crystal  system  functional  remark  reactive adsorption energy (against half a free Al2Me6 molecule) [eV]
AlMe3 adsorbed on bare β-Si3N4(10-10)  coverage 0.76 per nm², reacted: split into AlCH3 (on N) and 2 × CH3 (on Si), 2 Al-C bonds opened  ωB97M-V//r2SCAN+rVV10  not checked against measurements  -7.93